Simulation summary

Compound, Symmetry, Case, Functional, Remark, Result
Al6Te2SSe3, -, sheet, PBE+D3(BJ), doubtful: it includes the strain energy of another functional's geometry, E_mix (reference: Al₂TeSe and Al₂SSe sheets of the same type) -10.94 meV per atom
La₂NbO₈Ta, P2, -, MACE-MPA-0 (machine-learned potential), -, isotropic shear modulus μ (Hill approximation) 54.73 GPa; Young's modulus (Voigt–Reuss–Hill average) 144.2 GPa; largest normal-mode wavenumber at the simulation cell's Brillouin-zone center 744.6 1/cm; ν_H 0.317; polycrystalline longitudinal sound velocity 5.535 km s⁻¹; polycrystalline transverse sound velocity 2.864 km s⁻¹